Compound; Symmetry; System; Method; Computed minimum vertical band gap [eV]
ordered In0.25Al0.75P; P-4m2, #115; at 2 gigapascals; GW (G₀W₀@HSE06); 2.564
ordered In0.4Al0.6As0.4Sb0.6; R3m, #160; -; HSEsol; 0.321